Crystal	Symmetry	System	Theory	Remark	Result
H1 Se2 Y1	R3m	-	PET-OMat-S (machine-learned potential)	-	lowest optical phonon at the zone centre (negative if imaginary) -1086 cm⁻¹
ScSbO3	C2/m	-	DFT (r2SCAN)	-	volume 14.1 Å³ per atom
Mo4 Ta1 W1	Cmmm	-	HSE12s	-	volume 15.8 Å³ per atom
As2 B3 Sb1	P-4m2	in the unit cell of B3P2Sb	hybrid DFT (HSE06)	without LO-TO splitting	highest zone-center phonon 802 cm⁻¹
Bi1 Sb1 Se3	Pmn2_1	-	vdW-DF3-opt2	-	calculated band gap 0.77 eV
Mg2MnRuAl2	Cmmm	-	hybrid DFT (HSE06)	doubtful	highest zone-centre vibration of the computed cell 384.3 cm⁻¹; energy of mixing from MgRuAl and MgMnAl in the Pmmm structure -24.11 meV/atom
titanium arsenide (TiAs)	P-6m2	-	DFT (LDA)	-	magnetic moment 0.32 μB per atom
rhombohedral KNbO3	R3m	-	hybrid DFT (HSE06)	-	calculated smallest direct gap 4.407 eV